compound	system	functional	remark	anisotropic component (A∥ − A_iso)/2 of the ⁹¹Zr hyperfine tensor [MHz]
monoclinic ZrO2	C substitutional on O neighboring a Ga substitutional on Zr (C(O)–Ga(Zr)), charge +2, spin 1/2, on the O site with 3 Zr at a mean 2.09 Å, about C1 symmetry, nucleus: Zr with 7 O at 2.05 to 2.28 Å, 3.11 Å from the atom with the most spin	PBEsol on HSE06 geometries	the isotropic part lacks core polarization	-1.82